Calculated properties

* gas-phase reaction Si(CH3)3(NHSi(CH3)3) + SiH(OSiH3)3 → Si(CH3)3(Si(OSiH3)3) + Si(CH3)3(NH2), second reactant: a molecular model of a hydride; surface modeled: silica: ωB97M-V//ωB97X-D3(BJ) Eckart tunneling factor at the highest transition state (100 °C) 1, Eckart tunneling factor at the highest transition state (200 °C) 1, Eckart tunneling factor at the highest transition state (300 °C) 1, Eckart tunneling factor at the highest transition state (400 °C) 1
* addition reaction VOCl3 + SiH4 → VH(SiH3O)Cl3 in the gas phase: ωB97M-V//ωB97X-D3(BJ) Eckart tunneling factor at the highest transition state (100 °C) 1.2, Eckart tunneling factor at the highest transition state (200 °C) 1.1, Eckart tunneling factor at the highest transition state (300 °C) 1.1, Eckart tunneling factor at the highest transition state (400 °C) 1
* gas-phase reaction H2O + cyclo[NHSiH2NHSiH2] → NH2SiH2NHSiH2OH, second reactant: a molecular model of a silazane ring of two Si; surface modeled: silicon nitride: ωB97M-V//ωB97X-D3(BJ) Eckart tunneling factor at the highest transition state (100 °C) 1.2, Eckart tunneling factor at the highest transition state (200 °C) 1.1, Eckart tunneling factor at the highest transition state (300 °C) 1.1, Eckart tunneling factor at the highest transition state (400 °C) 1
* gas-phase addition Nb((CH3)3CN)(N(CH3)2)3 + HCl → Nb((CH3)3CNH)(N(CH3)2)3Cl: ωB97M-V//ωB97X-D3(BJ) Eckart tunneling factor at the highest transition state (100 °C) 1, Eckart tunneling factor at the highest transition state (200 °C) 1, Eckart tunneling factor at the highest transition state (300 °C) 1, Eckart tunneling factor at the highest transition state (400 °C) 1
* gas-phase reaction Ru(C2H5)Cp(CO)2 + SiH(OSiH3)3 → Ru(Si(OSiH3)3)Cp(CO)2 + C2H6, second reactant: a molecular model of a hydride; surface modeled: silica: ωB97M-V//ωB97X-D3(BJ) Eckart tunneling factor at the highest transition state (100 °C) 1.4, Eckart tunneling factor at the highest transition state (200 °C) 1.2, Eckart tunneling factor at the highest transition state (300 °C) 1.2, Eckart tunneling factor at the highest transition state (400 °C) 1.1
* the gas-phase reaction C6H5NH2 + SiF(OSiH3)3 → HF + Si(OSiH3)3(NHC6H5), second reactant: a molecular model of a fluoride; surface modeled: silica: ωB97M-V//ωB97X-D3(BJ) Eckart tunneling factor at the highest transition state (100 °C) 1, Eckart tunneling factor at the highest transition state (200 °C) 1, Eckart tunneling factor at the highest transition state (300 °C) 1, Eckart tunneling factor at the highest transition state (400 °C) 1
* gas-phase reaction RuO4 + cyclo[NHSiH2NHSiH2] → RuO3(cyclo[NSiH2NHSiH2])(OH), second reactant: a molecular model of a silazane ring of two Si; surface modeled: silicon nitride: ωB97M-V//ωB97X-D3(BJ) (remark: spin-contaminated) Eckart tunneling factor at the highest transition state (100 °C) 4.4, Eckart tunneling factor at the highest transition state (200 °C) 2.4, Eckart tunneling factor at the highest transition state (300 °C) 1.8, Eckart tunneling factor at the highest transition state (400 °C) 1.5
* the gas-phase protolysis SiH3N(CH3)2 + N2H4 → SiH2(N(CH3)2)(NHNH2) + H2: ωB97M-V//ωB97X-D3(BJ) Eckart tunneling factor at the highest transition state (100 °C) 5.2, Eckart tunneling factor at the highest transition state (200 °C) 2.5, Eckart tunneling factor at the highest transition state (300 °C) 1.8, Eckart tunneling factor at the highest transition state (400 °C) 1.5
* metathesis reaction SiH2Cl2 + AlH3 → SiH3Cl + AlH2Cl in the gas phase: ωB97M-V//ωB97X-D3(BJ) Eckart tunneling factor at the highest transition state (100 °C) 1, Eckart tunneling factor at the highest transition state (200 °C) 1, Eckart tunneling factor at the highest transition state (300 °C) 1, Eckart tunneling factor at the highest transition state (400 °C) 1
* gas-phase reaction Si(CH3)3(NHSi(CH3)3) + Si(OH)(OSiH3)3 → Si(CH3)3(OSi(OSiH3)3) + Si(CH3)3(NH2), second reactant: a molecular model of a lone silanol; surface modeled: silica: ωB97M-V//ωB97X-D3(BJ) Eckart tunneling factor at the highest transition state (100 °C) 1, Eckart tunneling factor at the highest transition state (200 °C) 1, Eckart tunneling factor at the highest transition state (300 °C) 1, Eckart tunneling factor at the highest transition state (400 °C) 1
* the gas-phase reaction MoF6 + Si(CH3)(OSiH3)3 → Mo(CH3)F5 + SiF(OSiH3)3, second reactant: a molecular model of a methyl; surface modeled: a low-k organosilicate: ωB97M-V//ωB97X-D3(BJ) Eckart tunneling factor at the highest transition state (100 °C) 1, Eckart tunneling factor at the highest transition state (200 °C) 1, Eckart tunneling factor at the highest transition state (300 °C) 1, Eckart tunneling factor at the highest transition state (400 °C) 1
* gas-phase reaction WCl5 + Si(OCH3)(OSiH3)3 → W(OSi(OSiH3)3)Cl4 + CH3Cl, second reactant: a molecular model of a methoxy group; surface modeled: silica: ωB97M-V//ωB97X-D3(BJ) Eckart tunneling factor at the highest transition state (100 °C) 1.5, Eckart tunneling factor at the highest transition state (200 °C) 1.3, Eckart tunneling factor at the highest transition state (300 °C) 1.2, Eckart tunneling factor at the highest transition state (400 °C) 1.1
* the gas-phase reaction Hf(CH3O)3Cp + SiH(NH2)3 → HfH(CH3O)2Cp + Si(NH2)3(OCH3), second reactant: a molecular model of a hydride on nitride; surface modeled: silicon nitride: ωB97M-V//ωB97X-D3(BJ) (remark: another of the model's groups binds in the highest saddle, which may lie too low) Eckart tunneling factor at the highest transition state (100 °C) 1, Eckart tunneling factor at the highest transition state (200 °C) 1, Eckart tunneling factor at the highest transition state (300 °C) 1, Eckart tunneling factor at the highest transition state (400 °C) 1
* the gas-phase silylation Cu(acac)2 + SiH4 → Cu(SiH3)(acac) + Hacac, Hacac: acetylacetone (enol), acac: acetylacetonate: ωB97M-V//ωB97X-D3(BJ) Eckart tunneling factor at the highest transition state (100 °C) 3.5, Eckart tunneling factor at the highest transition state (200 °C) 2.2, Eckart tunneling factor at the highest transition state (300 °C) 1.7, Eckart tunneling factor at the highest transition state (400 °C) 1.5
* gas-phase oxidative addition of N2H4 to Co(CO)3 to form Co(NH2)2(CO)3: ωB97M-V//ωB97X-D3(BJ) Eckart tunneling factor at the highest transition state (100 °C) 170, Eckart tunneling factor at the highest transition state (200 °C) 12, Eckart tunneling factor at the highest transition state (300 °C) 4.4, Eckart tunneling factor at the highest transition state (400 °C) 2.8
* gas-phase oxidative addition of NH3 to RhCl(CO)2 to form RhH(NH2)Cl(CO)2: ωB97M-V//ωB97X-D3(BJ) Eckart tunneling factor at the highest transition state (100 °C) 1.7, Eckart tunneling factor at the highest transition state (200 °C) 1.4, Eckart tunneling factor at the highest transition state (300 °C) 1.2, Eckart tunneling factor at the highest transition state (400 °C) 1.2
* gas-phase proton-transfer reaction SiHCl3 + H2O2 → SiHCl2OOH + HCl: ωB97M-V//ωB97X-D3(BJ) Eckart tunneling factor at the highest transition state (100 °C) 1.2, Eckart tunneling factor at the highest transition state (200 °C) 1.1, Eckart tunneling factor at the highest transition state (300 °C) 1.1, Eckart tunneling factor at the highest transition state (400 °C) 1.1
* gas-phase reaction Al(CH3)3 + Si(OH)(CH3)(OSiH3)2 → Al(OSi(CH3)(OSiH3)2)(CH3)2 + CH4, second reactant: a molecular model of a silanol beside a methyl; surface modeled: a low-k organosilicate: ωB97M-V//ωB97X-D3(BJ) Eckart tunneling factor at the highest transition state (100 °C) 1, Eckart tunneling factor at the highest transition state (200 °C) 1, Eckart tunneling factor at the highest transition state (300 °C) 1, Eckart tunneling factor at the highest transition state (400 °C) 1
* gas-phase proton-transfer reaction SiHCl3 + (CH3)2NNH2 → SiHCl2NHN(CH3)2 + HCl: ωB97M-V//ωB97X-D3(BJ) Eckart tunneling factor at the highest transition state (100 °C) 1, Eckart tunneling factor at the highest transition state (200 °C) 1, Eckart tunneling factor at the highest transition state (300 °C) 1, Eckart tunneling factor at the highest transition state (400 °C) 1
* gas-phase protolysis Cu(acac)2 + HCl → Cu(acac)Cl + Hacac, Hacac: acetylacetone (enol), acac: acetylacetonate: ωB97M-V//ωB97X-D3(BJ) Eckart tunneling factor at the highest transition state (100 °C) 1, Eckart tunneling factor at the highest transition state (200 °C) 1, Eckart tunneling factor at the highest transition state (300 °C) 1, Eckart tunneling factor at the highest transition state (400 °C) 1
* gas-phase reaction Si(CH3)3(NHSi(CH3)3) + Si(O)(OSiH3)3 → Si(CH2)(CH3)2(NHSi(CH3)3) + Si(OH)(OSiH3)3, second reactant: a molecular model of a non-bridging oxygen, which is an Si-O radical; surface modeled: silica: ωB97M-V//ωB97X-D3(BJ) Eckart tunneling factor at the highest transition state (100 °C) 1, Eckart tunneling factor at the highest transition state (200 °C) 1, Eckart tunneling factor at the highest transition state (300 °C) 1, Eckart tunneling factor at the highest transition state (400 °C) 1
* silyl-transfer reaction Ti(CH3)Cl3 + Si2H6 → Ti(SiH3)(CH3)Cl2 + SiH3Cl in the gas phase: ωB97M-V//ωB97X-D3(BJ) Eckart tunneling factor at the highest transition state (100 °C) 1.1, Eckart tunneling factor at the highest transition state (200 °C) 1, Eckart tunneling factor at the highest transition state (300 °C) 1, Eckart tunneling factor at the highest transition state (400 °C) 1
* gas-phase ligand exchange InCp + Al(CH3)3 → In(CH3) + Al(CH3)2Cp: ωB97M-V//ωB97X-D3(BJ) Eckart tunneling factor at the highest transition state (100 °C) 1, Eckart tunneling factor at the highest transition state (200 °C) 1, Eckart tunneling factor at the highest transition state (300 °C) 1, Eckart tunneling factor at the highest transition state (400 °C) 1
* the gas-phase reaction Al(CH3)3 + Si(OH)2(OSiH3)2 → Al(OSi(OH)(OSiH3)2)(CH3)2 + CH4, second reactant: a molecular model of a geminal silanol; surface modeled: silica: ωB97M-V//ωB97X-D3(BJ) Eckart tunneling factor at the highest transition state (100 °C) 1, Eckart tunneling factor at the highest transition state (200 °C) 1, Eckart tunneling factor at the highest transition state (300 °C) 1, Eckart tunneling factor at the highest transition state (400 °C) 1
* gas-phase reaction HF + SiH3OSiOSiH3 → SiHF(OSiH3)2, second reactant: a molecular model of a twofold Si, which is a silylene; surface modeled: silica: ωB97M-V//ωB97X-D3(BJ) Eckart tunneling factor at the highest transition state (100 °C) 3.4, Eckart tunneling factor at the highest transition state (200 °C) 2, Eckart tunneling factor at the highest transition state (300 °C) 1.6, Eckart tunneling factor at the highest transition state (400 °C) 1.4
* gas-phase reaction Hf(CH3O)3Cp + SiF(OH)(OSiH3)2 → Hf(OSiF(OSiH3)2)(CH3O)2Cp + CH3OH, second reactant: a molecular model of a silanol beside a fluoride; surface modeled: silica: ωB97M-V//ωB97X-D3(BJ) Eckart tunneling factor at the highest transition state (100 °C) 1, Eckart tunneling factor at the highest transition state (200 °C) 1, Eckart tunneling factor at the highest transition state (300 °C) 1, Eckart tunneling factor at the highest transition state (400 °C) 1
* the gas-phase reaction MoO2Br2 + Si(OCH3)(OSiH3)3 → MoO2(CH3O)Br + SiBr(OSiH3)3, second reactant: a molecular model of a methoxy group; surface modeled: silica: ωB97M-V//ωB97X-D3(BJ) Eckart tunneling factor at the highest transition state (100 °C) 1, Eckart tunneling factor at the highest transition state (200 °C) 1, Eckart tunneling factor at the highest transition state (300 °C) 1, Eckart tunneling factor at the highest transition state (400 °C) 1
* gas-phase silylation Nb((CH3)3CN)(N(CH3)2)3 + SiH4 → Nb((CH3)3CN)(N(CH3)2)2(SiH3) + HN(CH3)2: ωB97M-V//ωB97X-D3(BJ) Eckart tunneling factor at the highest transition state (100 °C) 1.2, Eckart tunneling factor at the highest transition state (200 °C) 1.1, Eckart tunneling factor at the highest transition state (300 °C) 1.1, Eckart tunneling factor at the highest transition state (400 °C) 1.1
* gas-phase protolysis WH2Cp2 + N2H4 → WH(NH2NH)Cp2 + H2: ωB97M-V//ωB97X-D3(BJ) Eckart tunneling factor at the highest transition state (100 °C) 1.3, Eckart tunneling factor at the highest transition state (200 °C) 1.2, Eckart tunneling factor at the highest transition state (300 °C) 1.1, Eckart tunneling factor at the highest transition state (400 °C) 1.1
* gas-phase oxidative addition of H2O to RhCl(CO) to form RhH(OH)Cl(CO): ωB97M-V//ωB97X-D3(BJ) Eckart tunneling factor at the highest transition state (100 °C, singlet path) 2, Eckart tunneling factor at the highest transition state (200 °C, singlet path) 1.5, Eckart tunneling factor at the highest transition state (300 °C, singlet path) 1.3, Eckart tunneling factor at the highest transition state (400 °C, singlet path) 1.2
* gas-phase reaction C6H5NH2 + Si(OCH3)(OSiH3)3 → Si(OH)(OSiH3)3 + C6H5NHCH3, second reactant: a molecular model of a methoxy group; surface modeled: silica: ωB97M-V//ωB97X-D3(BJ) Eckart tunneling factor at the highest transition state (100 °C) 1.4, Eckart tunneling factor at the highest transition state (200 °C) 1.2, Eckart tunneling factor at the highest transition state (300 °C) 1.1, Eckart tunneling factor at the highest transition state (400 °C) 1.1
* the gas-phase reaction Si(CH3)3(OCH3) + C6H5OH → Si(CH3)3(OC6H5) + CH3OH, second reactant: a molecular model of a phenolic hydroxyl; surface modeled: an oxidised carbon mask, or a resist: ωB97M-V//ωB97X-D3(BJ) Eckart tunneling factor at the highest transition state (100 °C) 1, Eckart tunneling factor at the highest transition state (200 °C) 1, Eckart tunneling factor at the highest transition state (300 °C) 1, Eckart tunneling factor at the highest transition state (400 °C) 1